the reaction Al(C2H5)3* + ZrCpCl3* → Al(C2H5)3Cl* + ZrCpCl2* on Al-terminated D023-ZrAl3(110) was studied in rev-vdW-DF2, where its Zr–Cl distance in the transition state, breaking bond equals 3.74 Å, its TS Al···Cl distance (bond formation) equals 2.67 Å, its absolute value of the transition-state imaginary frequency, frozen slab equals 86 cm^-1, its net atomic Bader charges summed over the adsorbate in the transition state equals -1.51 e and its E_ZPE(TS) − E_ZPE(IS) equals -0.01 eV. Within HISS, Cu_{Y} in cubic yttrium sesquioxide (Y site in a shell of 6 O, mean radius 2.28 Å, charge states 0 and -1 with net moments of 2 μB and 1 μB respectively, the 0 state being metastable) is found to have a mass-weighted displacement ΔQ between charge states 0 and -1 of 2.82 amu^½ Å and a maximum atomic displacement between charge states 0 and -1 of 0.17 Å. An In atom (bonded to 6 O; 3.84 Å from the defect) at interstitial H (charge +1; as a hydroxyl; nearest metals Ga at 2.5 Å, In at 2.6 Å, In at 2.9 Å, In at 3.0 Å and In at 3.1 Å) in amorphous In-Ga mixed oxide with a molar In-to-Ga ratio of 3:1 was studied in HSE06 on r2SCAN geometries (remark: such values missed their lab check, which had only other elements; a learned potential made the glass), where its ¹¹⁵In C_Q equals 241 MHz. Within rev-vdW-DF2, the reaction MoH2(EtCp)2* → MoH2(cyclo[C(CH2CH2)CHCHCHCH])(EtCp)* + H* on Mo(110) precovered with 9.1 H per nm² (surface cell area 1.75 nm²) (remark: this method missed its lab check on clean surfaces' barriers; an adsorbate's ring lies on the surface, and has nearly left its metal) is found to have an activation energy from the adsorbed reactant of 0.93 eV.